First-principles data

tetragonal Ba1 Ca1 Pb1 (P4/nmm, tetragonal), (101) surface plane, 8.9 Å film | DFT-PBEsol (remark: doubtful: the gap is so narrow that the bands may be crossed or inverted) | computed smallest direct gap 0.240 eV